Computed values

crystal & space group & method & result \\
\hline
monoclinic InGaAlAs$_{3}$ & Cm & DFT (r2SCAN) & theoretical lowest direct band-gap energy E$_{dir}$ 1.071 eV \\
TaW4 & Fmmm & WC & density of states N(E) averaged over approximately E$_{F}$ ± 0.2 eV 0.395 states/eV per atom \\
tetragonal LaNaTi$_{2}$O$_{6}$ & P4/mmm & MACE-MPA-0 (machine-learned potential) & incompressibility 189 GPa \\
orthorhombic Hf$_{3}$ZrCN$_{3}$ & Amm2 & DFT (PBE) & cell parameter a 3.242 Å; b-axis lattice constant 6.494 Å; cell parameter along the c axis 9.177 Å; density 11.70 g/cm^3; nearest-neighbor distance averaged over all atoms 2.274 Å \\